Crystal; Symmetry; System; Method; Result
MnGeO3; R3c; -; PET-OMat-S (machine-learned potential); lowest optical phonon at the zone centre (negative if imaginary) 155.0 cm⁻¹
ZnC2Se2; Pc; (010) in-plane biaxial strain of -2.4%; PET-MAD-S 1.6 (machine-learned potential); volume 15.3 Å³ per atom